First-principles data

InGaZnO₄ (amorphous, low density, 5.24 g/cm³), In atom (bonded to 4 O and 1 H; to 5 O without the defect; 1.90 Å from the defect) at an O vacancy holding one H (charge +1; as H on metal; the missing O was bonded to 1 In, 1 Ga and 1 Zn; nearest metals In at 2.1 Å, Zn at 2.4 Å, Ga at 3.3 Å, In at 3.5 Å and Zn at 3.7 Å) by HSE06 on r2SCAN geometries (remark: such values missed their lab check, which had only other elements; a learned potential made the glass; includes a lasting rearrangement of the glass; the sign means little, as η is near 1) => ¹¹⁵In NMR quadrupolar coupling parameter C_Q -213 MHz
hexafluoroacetylacetone (enol) adsorbed on dried amorphous SiO2, with strained, exposed Si and 1.4 free OH per nm², coverage 0.69 per nm², intact by r2SCAN+rVV10 (remark: this method missed its lab check; one small patch, and a learned potential made the glass; the surface is metastable, as it has a lower form; at best metastable, as a reacted form is lower in r2SCAN+rVV10) => E_ad (negative values indicate attraction to the surface) -0.93 eV
corundum-type gallium(III) oxide, substitutional Sb on the Ga site, neutral, 1e20 defects/cm³, averaged over directions by PBEsol (partly with r2SCAN force constants) + T-matrix and Boltzmann transport (remark: the same calculation in r2SCAN missed its lab check) => k_L (T = 300 K, boundary scattering length 20 nm) 5.18 W/mK, k_L (T = 300 K, boundary scattering length 100 nm) 7.62 W/mK, k_L (T = 300 K, boundary scattering length 1000 nm) 10.9 W/mK
adsorbed PF₃ on NiAl(110) (mixed Al/Ni termination, Al(CH₃) precoverage 4.9 nm⁻²), 1.64 nm² cell by optB88-vdW//rev-vdW-DF2 (remark: the same calculation in rev-vdW-DF2 missed its lab check on clean surfaces; the clean surface's cell may differ in width) => E_ads − E_ads(clean surface), positive if weaker -0.11 eV